First-principles data

formula, system, theory, minimum bond length from adsorbed-species nitrogen to surface rhodium [angstrom], internal N-H bond length of the adsorbate [angstrom], N–N bond distance in the adsorbate [angstrom]
NH2NH* on Rh(111) at an EtCp precoverage of 1.9 nm⁻², A = 1.57 nm², rev-vdW-DF2, 2.08, 1.03, 1.45